Simulation summary

According to optB88-vdW//rev-vdW-DF2, the formation of one Al adatom and one surface-bound acac ligand from Al(acac) adsorbed on Rh(100) (acac: acetylacetonate) (remark: this method puts whole depositions too far uphill) has an energy of reaction with all species adsorbed separately of 0.57 eV.